r2SCAN+rVV10 gives PbCdPd2 (space group Fm-3m, cubic) a mean atomic volume of 18.2 Å3/atom.
DFT (r2SCAN) gives Sc2YNdO6 (space group P21/m, monoclinic) a mean atomic volume of 12.6 Å3/atom.